compound & space group & case & method & result \\
\hline
ZrTiSn2S4Se4 & - & sheet & DFT (r2SCAN) & mean nearest-neighbour distance 2.542 Å; thickness t measured between outermost atomic centres 3.031 Å; lattice constant a 7.346 Å; unit-cell edge length b 13.03 Å; mean interatomic distance between titanium and its 6 nearest neighbouring atoms 2.540 Å; mean interatomic distance between zirconium and its 6 nearest neighbouring atoms 2.643 Å \\
GaBP2 & P3m1 & (11-20) surface, 3.5 Å film & DFT (PBE) & mean nearest-neighbour distance 1.983 Å; vertical distance between the film's topmost and bottommost nuclei 2.450 Å; min. internuclear distance 1.870 Å \\
Fe$_{2}$CoNi(1 1 0) surface & P4/mmm & 4.1 Å film & DFT (PBE) & mean nearest-neighbour distance 2.376 Å; vertical distance between the film's topmost and bottommost nuclei 2.200 Å; min. internuclear distance 2.367 Å \\
ordered InP$_{0.5}$As$_{0.5}$(11$\bar{2}$0) surface & P3m1 & 6.3 Å film & DFT (PBEsol) & mean nearest-neighbour distance 2.549 Å; vertical distance between the film's topmost and bottommost nuclei 4.796 Å; min. internuclear distance 2.497 Å \\
Al2TeSe & R3m & sheet, 2 layers & PBE+D3(BJ) & mean nearest-neighbour distance 2.550 Å; thickness t measured between outermost atomic centres 13.32 Å; mean interlayer spacing ⟨d⟩ 8.308 Å \\
YCBr & C2/m & two-dimensional crystal, 2 layers & PBE+D3(BJ) & mean nearest-neighbour distance 2.175 Å; thickness t measured between outermost atomic centres 16.51 Å; mean interlayer spacing ⟨d⟩ 9.814 Å \\
Ti & - & (10-10) film, about 14 Å thick, with Ta for the outermost Ti & DFT (PBE) & mean nearest-neighbour distance 2.659 Å; thickness t measured between outermost atomic centres 12.98 Å; distance from a substituent to the closest unsubstituted atom of the slab 2.583 Å \\
2H-VS$_{2}$ & - & two-dimensional crystal, 3 layers & PBE+D3(BJ) & mean nearest-neighbour distance 2.348 Å; thickness t measured between outermost atomic centres 14.71 Å; mean interlayer spacing ⟨d⟩ 5.855 Å \\
K$_{2}$NaCl$_{3}$(1 1 0) surface & I4/mmm & 12.4 Å film & DFT (PBE) & mean nearest-neighbour distance 2.933 Å; vertical distance between the film's topmost and bottommost nuclei 9.500 Å; min. internuclear distance 2.799 Å \\
Au(1 1 0) surface & Im$\bar{3}$m & 9.2 Å film & DFT (PBEsol) & mean nearest-neighbour distance 2.805 Å; vertical distance between the film's topmost and bottommost nuclei 6.874 Å; min. internuclear distance 2.803 Å \\
Ca$_{4}$AsSbO(1 0 0) surface & I4mm & 11.4 Å film & DFT (PBEsol) & mean nearest-neighbour distance 2.556 Å; vertical distance between the film's topmost and bottommost nuclei 9.580 Å; min. internuclear distance 2.269 Å \\
Al$_{2}$B$_{3}$N$_{5}$(1 0 0) surface & C2 & 12.5 Å film & DFT (PBEsol) & mean nearest-neighbour distance 1.585 Å; vertical distance between the film's topmost and bottommost nuclei 11.48 Å; min. internuclear distance 1.443 Å \\
YNbSi$_{4}$(0 1 0) surface & Amm2 & 5.5 Å film & DFT (PBE) & mean nearest-neighbour distance 2.573 Å; vertical distance between the film's topmost and bottommost nuclei 4.472 Å; min. internuclear distance 2.406 Å \\
MoB$_{2}$(10$\bar{1}$0) surface & P6$_{3}$/mmc & 5.0 Å film & DFT (PBEsol) & mean nearest-neighbour distance 1.815 Å; vertical distance between the film's topmost and bottommost nuclei 3.413 Å; min. internuclear distance 1.609 Å \\
Si2AsP & Cm & sheet, 2 layers & PBE+D3(BJ) & mean nearest-neighbour distance 2.304 Å; thickness t measured between outermost atomic centres 11.42 Å; mean interlayer spacing ⟨d⟩ 6.654 Å \\
Re3Se4Cl & P-1 & sheet, 2 layers & PBE+D3(BJ) & mean nearest-neighbour distance 2.480 Å; thickness t measured between outermost atomic centres 16.00 Å; mean interlayer spacing ⟨d⟩ 8.049 Å \\
ordered Al$_{0.5}$Ga$_{0.5}$As(0 1 0) surface & Cm & 4.0 Å film & DFT-LDA & mean nearest-neighbour distance 2.382 Å; vertical distance between the film's topmost and bottommost nuclei 2.481 Å; min. internuclear distance 2.378 Å \\
ScNbC2 & R-3m & (11-20) surface, 6.4 Å film & DFT (PBEsol) & mean nearest-neighbour distance 2.082 Å; vertical distance between the film's topmost and bottommost nuclei 4.706 Å; min. internuclear distance 2.020 Å \\
GdPt$_{3}$ & - & (111)-oriented slab, about 9 Å thick, with Sc for the outermost Gd & DFT (PBEsol) & mean nearest-neighbour distance 2.788 Å; thickness t measured between outermost atomic centres 6.889 Å; distance from a substituent to the closest unsubstituted atom of the slab 2.764 Å \\
Co3Cu2 & C2/m & (001) surface, 3.9 Å film & DFT (PBEsol) & mean nearest-neighbour distance 2.348 Å; vertical distance between the film's topmost and bottommost nuclei 3.119 Å; min. internuclear distance 2.285 Å \\
SrPtAs(11$\bar{2}$0) surface & P6$_{3}$/mmc & 4.3 Å film & DFT (PBE) & mean nearest-neighbour distance 2.632 Å; vertical distance between the film's topmost and bottommost nuclei 3.050 Å; min. internuclear distance 2.407 Å \\
(112̄0) Sn₃SSeTe surface & P3m1, #156 & 4.2 Å thick & DFT (r2SCAN) & mean nearest-neighbour distance 2.729 Å; vertical distance between the film's topmost and bottommost nuclei 2.251 Å; min. internuclear distance 2.629 Å \\
Sb$_{2}$S$_{3}$ & C2/m & two-dimensional crystal, 3 layers & PBE+D3(BJ) & mean nearest-neighbour distance 2.510 Å; thickness t measured between outermost atomic centres 24.57 Å; mean interlayer spacing ⟨d⟩ 8.978 Å \\
BiSbTe$_{3}$ & P2$_{1}$/m & two-dimensional crystal, 2 layers & PBE+D3(BJ) & mean nearest-neighbour distance 3.030 Å; thickness t measured between outermost atomic centres 17.60 Å; mean interlayer spacing ⟨d⟩ 10.12 Å \\